Compound, System, Method, Remark, Transition level above valence band of GaAs (+2/+1) [eV]
an As dangling bond (backed by two Ga) with added SH near the interface of Al2O3 on As-terminated GaAs(001), "0.7 Å into the GaAs from interface 1, the upper As-terminated (001) face of GaAs against Al2O3", HSE06, one site in one model; one charge is only metastable; a lower structure may be missing; the passivant also bonds to other atoms; this method missed its lab check, -0.01